Within GAM, KAg3SnSe4 (P-43m) (remark: doubtful) is found to have a low-frequency dielectric constant of 9.9.